Simulation summary

Compound, Space group, System, Method, Remark, Result
F-43m SiGe host with nitrogen incorporated at 3.12% of the germanium lattice positions (7.3×10²⁰ cm⁻³), -, "long-range-ordered alloy, periodic impurities in the neutral charge state, lattice vectors from r2SCAN before doping, defect point group 3m, SOC off", HSE06 on r2SCAN geometries, not checked against measurements, conduction valley offset ΔEL from the band edge (undoped host) 0.427 eV
clean (0001) facet of Ru, -, "bis(ethylcyclopentadienyl)ruthenium adsorbed on a full inhibitor layer of ethanol (bound by EtOH → C2H5O* + ½ H2; 5.7 per nm²), slab cell with a surface area of 1.57 nm²", transition-state theory on optB88-vdW//r2SCAN+rVV10, not checked against measurements; with estimated vibrations, Arrhenius Ea for molecular desorption at 250 °C 0.75 eV; base-10 logarithm of the rate constant for desorption of the intact molecule in s⁻¹ at 150 °C 9.3; base-10 logarithm of the rate constant for desorption of the intact molecule in s⁻¹ at 250 °C 11.0; base-10 logarithm of the rate constant for desorption of the intact molecule in s⁻¹ at 350 °C 12.2
non-crystalline In-Ga oxide of metal composition In:Ga = 1:1, -, "O atom (bonded to 1 In and 2 Ga at 1.86 to 2.09 Å), quenched, defect-free, sample ID 3", r²SCAN, "such values missed their lab check; a learned potential made the glass; the sign means little, as η is near 1", C_Q (e²qQ/h) of ¹⁷O -3.94 MHz; electric field gradient asymmetry parameter 0.95
amorphous form of InGaZnO4, -, "O atom (bonded to 2 In and 2 Zn; 3.48 Å from the defect) at interstitial H (charge +1; as a hydroxyl; nearest metals Zn at 2.3 Å, In at 2.5 Å, In at 2.6 Å, Ga at 2.8 Å and Zn at 3.0 Å)", HSE06 on r2SCAN geometries, such values missed their lab check; a learned potential made the glass, C_Q (e²qQ/h) of ¹⁷O -3.67 MHz
the gas-phase dissociative ionization e⁻ + ClCO → CO + Cl⁺ + 2 e⁻, -, -, CCSD(T)//ωB97X-D3(BJ), not checked against measurements, thermochemical reaction threshold ΔE(0 K) 13.11 eV
SiO2, P3121, "α-quartz structure, in compression along [0001], other stresses relaxed", r²SCAN, -, Young's modulus E in the linear elastic regime 104 GPa
O vacancy with added N near the amorphous SiO2/amorphous InGaZnO4 interface (model 2), -, 1.3 Å from interface 2 on the amorphous InGaZnO4 side, HSE, one site in one model; not checked against measurements, "binding energy of N relative to a free N atom (positive if bound), charge state 0 before and after binding 3.52 eV"
polar Pca2₁ phase of ZrO2 with 6.25 cat.% Y and compensating vacancies on 1.56% of O sites, -, "(111) thin film, in-plane biaxial strain 0%, one Zr30Y2O63 quasirandom supercell, homogeneous ferroelectric switching with the path passing through the tetragonal polymorph", DFT-LDA, not checked against measurements, "polarisation switching barrier 28.1 meV per formula unit; reaction energy of polarization switching, E_final − E_initial, without dopant rearrangement 12.9 meV per formula unit; ferroelectric polarization Ps along c, half of the total reversal 2P_s 50.3 μC/cm2"
isolated neutral V–Te atom pair, -, lowest-energy spin-unrestricted solution found, scalar-relativistic r2SCAN, -, twice the total spin projection (2S_z) at 0.8 Å 1; twice the total spin projection (2S_z) at 0.9 Å 1; twice the total spin projection (2S_z) at 1 Å 1; twice the total spin projection (2S_z) at 1.1 Å 5; twice the total spin projection (2S_z) at 1.2 Å 5; twice the total spin projection (2S_z) at 1.3 Å 5
Cu2O(100) with 5.6 bridging OH per nm² (a model of copper's native oxide), -, "reaction O-H* + AlMe2(OiPr) → O-AlMe2* + iPrOH (AlMe2(OiPr) = isopropoxodimethylaluminium), 1.43 nm² cell, gas at 10 Pa", transition-state theory on rev-vdW-DF2//r2SCAN+rVV10, not checked against measurements, "Arrhenius desorption energy E_des of the gaseous product, T = 250 °C 1.06 eV; lg(k_des/s⁻¹) for gaseous product desorption, T = 250 °C 7.1"
"amorphous multicomponent oxide with In, Ga and Zn cations in a mole ratio of 1:1:4", -, "Zn atom (bonded to 4 O at 1.96 to 1.99 Å), quenched, defect-free, sample ID 3", r²SCAN, such values missed their lab check; a learned potential made the glass, ⁶⁷Zn quadrupolar coupling constant C_Q 14.1 MHz; electric field gradient asymmetry parameter 0.70
Cu on W's site in amorphous W64B20N16, -, mean over sites, PBEsol on r2SCAN geometries, not checked against measurements; a learned potential made the glass, substitution energy relative to bulk Cu and bulk W 0.84 eV
TaCl2 adsorbed on the Al-terminated Al3Ta(110) surface, -, -, RPBE//rev-vdW-DF2, the same calculation in rev-vdW-DF2 missed its lab check, "E_form (ref. Ta(s), HCl(g), H2(g)) -1.79 eV"
chlorine adatom on boron-precovered molybdenum (110) (23.2 × 10¹⁴ B atoms/cm²), -, lateral cell area: 1.12 nm², RPBE//rev-vdW-DF2, the same calculation in rev-vdW-DF2 missed its lab check on clean surfaces, E_ads (negative if bound) -2.79 eV; adsorption energy difference from the bare surface (positive if weaker) 1.05 eV
clean MgO(100) surface, -, "etch step Cl2(g) → Cl (on 1 Mg) + Cl (on 1 O) (Cl2 breaking its Cl-Cl bond), 1.41 nm² slab model", r2SCAN+rVV10, charges from the smooth valence density, net Bader charge on the Mg atom involved in the reaction at the transition state 1.67 e; net Bader charge on the O atom involved in the reaction at the transition state -1.12 e
Mg substituting for Cu at the (101)[010] symmetric tilt grain boundary in θ-CuAl2, -, solute coverage 1.08 atoms/nm², LAK + Landauer transport, the same calculation in r2SCAN missed its lab check on pure metals' clean boundaries; a lower structure of the clean boundary exists; may not be converged, "solute-induced increase in specific grain boundary resistance 0.061 fΩ m²; resistance-area product 0.738 fΩ m²; ⟨R⟩, average electron reflection probability 41.4 %; G/A (Landauer) 0.5609 ×10¹⁵ S/m²"
gas-phase dissociation V(OiPr)3⁻ → V(OiPr)2⁻ + OiPr, -, -, ωB97M-V//ωB97X-D3(BJ), not checked against measurements, ΔE of dissociation at 0 K 3.98 eV
"amorphous multicomponent oxide with In, Ga and Zn cations in a mole ratio of 5:1:3", -, "O atom (of a hydroxyl; neighbours In at 2.13 Å (which has 6 O), In at 2.15 Å (4 O), In at 2.31 Å (5 O); H at 0.992 Å; 0.99 Å from the defect) at interstitial H (charge -1; as a hydroxyl; nearest metals Ga at 2.4 Å, In at 2.4 Å, In at 2.7 Å, Ga at 2.9 Å and In at 2.9 Å)", r2SCAN ΔSCF, "a learned potential made the glass; the structure isn't a minimum in HSE06; metals trap two of the electrons, and in HSE06 such forms are almost never as stable as charge +1; includes a lasting rearrangement of the glass; without the cell's charged background, about 0.2 eV higher per unit of positive charge", ΔEB(O 1s) with respect to the pristine-film O average 1.58 eV
gas-phase dissociation MoCl(NCMe)2 → Mo(NCMe)2 + Cl, -, NCMe: acetonitrile, PBE0-D3(BJ)//ωB97X-D3(BJ), not checked against measurements, bond dissociation energy D_0 4.60 eV
"La/W co-substituted Pca2₁ Hf0.5Zr0.5O2 (La on 12.5% of cation sites, W on 6.25% of cation sites)", -, "at zero stress, single quasirandom Hf13Zr13La4W2O64 supercell without domain walls, tensor axes: 1 long axis, 3 along P (P = 0 in fluorite)", DFT-LDA, not checked against measurements, piezoelectric stress constant e33 -1.84 C/m²; piezoelectric stress constant e31 -0.90 C/m²; piezoelectric stress constant e32 -0.72 C/m²; piezoelectric stress constant e15 -0.06 C/m²; piezoelectric stress constant e24 1.15 C/m²
gaseous GeMe3(tBu), -, name: (tert-butyl)trimethylgermane, ωB97M-V//ωB97X-D3(BJ), not checked against measurements, ionization energy without geometry relaxation 8.98 eV; adiabatic IP 7.97 eV
(2×1)-reconstructed Si(100) with one H on every dimer atom after H→Br exchange of 5.1 per nm², -, A = 1.18 nm² per surface cell, r2SCAN+rVV10, from a provisional projection, "avg. ICOHP (Si–Si back bonds, intact), before modification, surface Si binding 1 added Br -5.35 eV; mean ICOHP per intact Si–Si back bond in the modified surface, surface Si carrying 1 added Br -5.29 eV"
the reaction HCO* → CH* + O* on Mo/Si-terminated tetragonal MoSi2(110), -, -, r2SCAN+rVV10//rev-vdW-DF2, the same calculation in rev-vdW-DF2 missed its lab check, activation energy from the adsorbed reactant 0.50 eV
Rh(CH2CHCH2)(CO)2 + HI → RhI(CO)2 + CH3CHCH2 protolysis transition state in the gas phase, -, "singlet pathway, elementary step 1 of 2", ωB97X-D3(BJ), -, imag. freq. (abs. value) 168 1/cm; Rh–H distance for the extra bond between the two reactants 1.67 angstrom; MBO(Rh–H) for the additional bond between reactants 1 and 2 0.45; q_Hirshfeld (first reactant fragment) 0.15 e